Computed values

crystal; case; method; remark; defect transition level (-1/-2) above E_V of InP [eV]
P_In near the interface of Al₂O₃ on InP(001) with In termination; 0.4 Å into the InP from interface 1, the upper cation-terminated (001) face of InP against Al₂O₃, site bonded to 3 O + 2 P; TASK; "one site in one model; a metastable level in HSE06; the same calculation in HSE06 missed its lab check"; 1.38